DFT results

[ωB97M-V/SMD//B3LYP-D4 with no outer waters] aqueous conversion of [WO2(C2H4NO2)(OH)2]⁻ (distorted octahedral, singlet, ligand bound by 1 O on N and 1 carbonyl O, protonated at amide N) to [WO2(C2H3NO2)(OH)]⁻ (trigonal bipyramidal, singlet, ligand bound by 1 O on N and 1 carbonyl O), balanced by liquid water; ligand, in any protonation state: acetohydroxamate (remark: not checked against measurements): ΔG° at 25 °C = 8.5 kJ mol⁻¹
[LAK on r²SCAN geometries] Zn2SnO4 (P4122) with 6.25% of the Sn atoms replaced by Mo (7.7×10²⁰ cm⁻³), periodic array of neutral dopants, at the undoped r2SCAN lattice, no spin-orbit coupling (remark: not checked against measurements): electron–dopant coupling strength (RMS matrix element × cell volume, Δk = 0.63 Å⁻¹, 1.11 eV from the CB edge) = 55 eV Å³
[LAK on r²SCAN geometries] amorphous In-Ga-Zn-O (In:Ga:Zn = 1:4:1), O atom (bonded to 1 In, 1 Ga and 1 Zn at 1.84 to 2.04 Å), defect-free, quenched sample 4 (remark: such values missed their lab check; a learned potential made the glass): ¹⁷O quadrupole coupling constant (C_Q) = 5.34 MHz
[r²SCAN] amorphous InGaZnO4 (cooled at 3 K/ps), O atom (bonded to 2 In and 1 Ga; 2.87 Å from the defect) at an O vacancy (charge +2; the missing O was bonded to 2 Ga and 2 Zn; nearest metals Ga at 2.1 Å, Zn at 2.2 Å, Zn at 2.3 Å, Ga at 2.4 Å and In at 3.4 Å) (remark: such values missed their lab check; a learned potential made the glass): ¹⁷O quadrupole coupling constant (C_Q) = 4.38 MHz, asymmetry parameter η of the electric field gradient tensor = 0.12
[rev-vdW-DF2] adsorbed cyclo-CH(SiH3)CHCHCHCH on the Si-terminated (210) surface of HfSi (indexed with b < c < a): closest Si(ads)–Hf(surf) contact = 2.76 Å, nearest-neighbor distance from adsorbate Si to surface Si = 2.82 Å, closest H(ads)–Hf(surf) contact = 1.96 Å, closest C(ads)–Hf(surf) contact = 2.64 Å, d_max(Si-H) within the adsorbate = 1.66 Å, d(Si–C) in the adsorbate = 1.98 Å
[r²SCAN ΔSCF] am-Ga2O3, O atom (neighbours Ga at 1.83 Å (which has 4 O), Ga at 1.89 Å (5 O), Ga at 2.01 Å (6 O)), defect-free, quenched sample 6 (remark: not checked against measurements; a learned potential made the glass): O 1s core-level binding energy shift relative to the O average in the defect-free film = -0.04 eV
[transition-state theory on PBEsol with r²SCAN+rVV10's prefactor] Pt monomer on Cu(110) (remark: the same calculation in r2SCAN+rVV10 missed its lab check on barriers; the prefactor is assumed, and may be tenfold off): rate per path of the adatom exchange mechanism with a surface-layer atom at 25 °C = 6.4e+06 s⁻¹, rate per path of the adatom exchange mechanism with a surface-layer atom at 100 °C = 8e+07 s⁻¹, rate per path of the adatom exchange mechanism with a surface-layer atom at 250 °C = 1.4e+09 s⁻¹, rate per path of the adatom exchange mechanism with a surface-layer atom at 400 °C = 7e+09 s⁻¹
[one-shot HSE06 on r²SCAN+rVV10 orbitals and geometries] slab model of the monoclinic Hf0.5Zr0.5O2 (110) surface (P21/c, free-standing, 8 cation layers), Hf and Zr in alternate planes, with 3 NH3 taken up on each face per 38 Å² cell (remark: this method missed its lab check; some molecules are loosely bound and turn easily; sensitive to the arrangement of H; the k-mesh can miss a band edge): ionisation potential from the bulk valence band maximum at the higher-vacuum-level face = 6.27 eV, ionisation potential from the bulk valence band maximum at the lower-vacuum-level face = 6.22 eV
[r²SCAN on r²SCAN+rVV10 geometries] hydroxylated monoclinic HfO2 (001) facet with 7.6 μ-OH groups per nm², surface O atom (bonded to H and 2 Hf; donating an H bond to O; 0.3 Å below the adsorbate-free surface's top heavy atom) beside the adsorbed product of the step O-H* + O-HfCl3* → (O)2HfCl2* + HCl (earlier: HfCl4 binds at O-H and loses Cl as HCl), coverage 0.95 per nm² (remark: the product may have lower forms): net Bader charge of the oxygen atom in the ground state = -1.30 e, q_Bader(O) with the core hole (hole charge included) = -0.80 e
[HSE06 on r²SCAN+rVV10 geometries] (Sr, Nb)-codoped t-HfO2 (P42/nmc) with dopants on 6.25% and 12.5% of cation sites, respectively, stress-free, one quasi-random Hf26Nb4Sr2O64 cell (remark: not checked against measurements; the tetragonal cell is distorted, and is tetragonal only on average): computed band gap E_g (counting any defect levels) = 4.8 eV
[r²SCAN+rVV10] a (110) superlattice of perovskite BaTiO3 and BaZrO3, 2 and 2 cation planes in turn, stress-free, space group Pma2, pseudocubic axes a ≤ b (remark: not checked against measurements; the cell is polar, so this may be a frozen ferroelectric's response): ionic polarization calculated from formal charges = 14.9 μC/cm²
[PBE0-D3(BJ)/SMD//B3LYP-D4] Al–P bond cleavage in Al(OH)2(H2O)-PH2 (a cluster model of AlP) by HF in aqueous solution, 3 further explicit waters, etchant at 1 mol/L, a path on which the metal first binds the new group (remark: this method missed its lab check; the change with temperature is unreliable; the metal has fewer neighbors than in many solids, so may react far more easily than its film; the metal may hold too few waters; ωB97M-V's barriers on metals are below measured ones): log10 of the Eyring rate constant per bond (s⁻¹) at 80 °C and 1 M etchant = 6.6
[r²SCAN ΔSCF] amorphous In-Ga-Zn-O (In:Ga:Zn = 5:1:6), Zn atom (neighbours O at 1.94, 1.98 and 2.03 Å; H at 1.64 Å; nearest metal Zn at 2.87 Å; 1.64 Å from the defect) at an O vacancy holding one H (charge +1; as H on metal; the missing O was bonded to 1 In and 2 Zn; nearest metals Zn at 1.9 Å, Zn at 2.0 Å, In at 2.3 Å, Zn at 2.8 Å and Zn at 3.1 Å) (remark: not checked against measurements; a learned potential made the glass; includes a lasting rearrangement of the glass; without the cell's charged background, about 0.2 eV higher per unit of positive charge): Zn 2p core-level binding energy shift relative to the Zn average in the defect-free film = 0.19 eV
[r²SCAN] wurtzite AlN (P63mc), Ga on Al's site next to Ti on Al's site, charge +1 (remark: such values missed their lab check): initial-state ΔBE(N 1s) vs. defect-free crystal (single atom at r = 1.2 Å from defect center) = 1.27 eV, initial-state ΔBE(N 1s) vs. defect-free crystal (single atom at r = 2.1 Å from defect center) = 1.03 eV, average change in nitrogen 1s binding energy from its perfect-crystal value for 2 atoms 2.5 Å from the defect center (initial-state approximation) = 0.67 eV, average change in nitrogen 1s binding energy from its perfect-crystal value for 2 atoms 3.0 Å from the defect center (initial-state approximation) = 1.02 eV, initial-state ΔBE(N 1s) vs. defect-free crystal (single atom at r = 3.3 Å from defect center) = 0.64 eV, initial-state ΔBE(N 1s) vs. defect-free crystal (single atom at r = 4.4 Å from defect center) = 0.64 eV
[r²SCAN] amorphous In-Ga-Zn-O (In:Ga:Zn = 3:2:1), In atom (bonded to 6 O; 3.23 Å from the defect) at an O vacancy holding two H (charge 0; as two H on metals; the missing O was bonded to 2 In and 1 Ga; nearest metals Ga at 2.0 Å, In at 2.0 Å, In at 2.2 Å, Ga at 3.2 Å and Ga at 3.4 Å) (remark: not checked against measurements; a learned potential made the glass; with the core hole its sign may differ): In 1s XPS binding energy shift (initial-state approximation) referenced to the mean of all In sites in the defect-free film = -0.10 eV, defect-induced initial-state shift in the In 1s binding energy of the same atom = -0.13 eV
[PBEsol] Fe_2 cluster on the bare buckled-dimer Ge(100) surface in its p(2×2) cell, lowest form found, including any reaction with the surface (remark: the same calculation in r2SCAN+rVV10 missed its lab check; an atom lies within the surface; it reacts with the surface, and a lower structure may well be missing): E_f/atom, referenced to the bulk metal = 1.00 eV, per-atom atomisation energy of the adsorbed cluster into gas-phase atoms, leaving the clean slab = 4.66 eV